Crystal	Symmetry	Functional	Result
NaSi	C2/c	r²SCAN	second-order elastic constant C11 41.4 GPa; second-order elastic constant C12 12.8 GPa; second-order elastic constant C13 15.3 GPa; second-order elastic constant C22 24.9 GPa; second-order elastic constant C23 20.6 GPa; second-order elastic constant C33 45.7 GPa
TaMnPt₆	P4/mmm	r²SCAN	second-order elastic constant C11 410 GPa; second-order elastic constant C12 139 GPa; second-order elastic constant C13 204 GPa; second-order elastic constant C33 369 GPa; second-order elastic constant C44 139 GPa; second-order elastic constant C66 74.6 GPa
ZrZnInAl	Pmmm	r²SCAN	second-order elastic constant C44 75.5 GPa; second-order elastic constant C55 73.1 GPa; second-order elastic constant C66 65.0 GPa
C7H8N6O2S	P-1	r2SCAN+rVV10	second-order elastic constant C45 -2.2 GPa; second-order elastic constant C46 -3.6 GPa; second-order elastic constant C56 -2.7 GPa